## Zr<sub>4</sub>GaSnN<sub>2</sub> in P-6m2, hexagonal
PBEsol results
B<sub>0</sub>: 156 GPa

## MgYScPt<sub>2</sub> in I-4m2, tetragonal
r²SCAN results
ΔE<sub>f</sub>: -1.0 eV/atom

## MnVCo<sub>6</sub>Si<sub>4</sub> in C2/m, monoclinic, keeping the MnVCo<sub>6</sub>Ga<sub>4</sub> lattice
r²SCAN results
min. optical phonon freq. at Γ (imag. as negative): 138.0 cm⁻¹

## Cu2SiS3 in Cmc21, -1% biaxial strain in the (001) plane
HSE06 results
min. optical phonon freq. at Γ (imag. as negative): 66.87 cm⁻¹

## K<sub>2</sub>InH<sub>5</sub> in P4/mmm, tetragonal
LDA results
C<sub>33</sub>: 76.85 GPa
C<sub>44</sub>: 12.23 GPa
Voigt-Reuss-Hill Poisson ratio ν<sub>VRH</sub>: 0.250
polycrystalline longitudinal elastic wave velocity v<sub>l</sub>: 3.846 km s⁻¹
transverse wave speed c<sub>T</sub> in a polycrystalline solid: 2.220 km s⁻¹
elastic Debye temperature θ<sub>D</sub>: 291.9 K

## Ba<sub>2</sub>Zn<sub>2</sub>SiPb in P-6m2, hexagonal, +1.5% shear deformation between [1-100] and [11-20]
r²SCAN results
min. optical phonon freq. at Γ (imag. as negative): 45.52 cm⁻¹

## PtAu in R-3m, rhombohedral, keeping the PtPd lattice
r²SCAN results
min. optical phonon freq. at Γ (imag. as negative): 83.18 cm⁻¹

## Mg<sub>2</sub>Zn<sub>3</sub>Se<sub>4</sub>Te in Imm2, orthorhombic
LDA results
ΔE<sub>f</sub>: -0.8 eV/atom

## CsAgF<sub>6</sub> in R-3m, rhombohedral, at 1.5 GPa
DSH results
calculated E<sub>g</sub>^dir: 6.163 eV

## GaAl3Sb3As in Pmm2
LDA results
ΔE<sub>f</sub>: -0.2 eV/atom

## ZnV<sub>2</sub>O<sub>6</sub> in C2, monoclinic
PBEsol results
volume: 13 Å^3/atom

## InGaSb<sub>2</sub> in P2/m, monoclinic
PBEsol results
volume: 26 Å^3/atom

## AlAu<sub>2</sub>Cu<sub>9</sub> in P-3m1, trigonal
PBEsol results
density of states N(E) averaged over approximately E<sub>F</sub> ± 0.4 eV: 0.318 states/eV per atom

## NbPtGa in F-43m, cubic
SCAN results
volume: 18 Å^3/atom

## Cs2PbCl2At2 in I4/mmm
PBEsol results
m<sub>e</sub>*: 0.31 m0

## CaMg<sub>5</sub>Se<sub>6</sub> in C2/m, monoclinic, at 2 GPa
v2-sregTM results
calculated E<sub>g</sub>^dir: 2.963 eV